Simulation summary

At the SevenNet-0 (machine-learned potential) level, FeGa2Te4 (P-42m) (+3% biaxial strain in the (001) plane) (remark: not the ground state) shows an energy relative to the unstrained cell of 5.845 meV/atom and a mean in-plane stress, positive in tension of 0.949 GPa.

At the rigid-ion Morse (force field) level, BaCu2O2 (I4_1/amd, no. 141) (ε_biax = -1.5% in the (100) plane) shows an energy relative to the unstrained cell of 3.542 meV/atom and a mean in-plane stress, positive in tension of -2.447 GPa.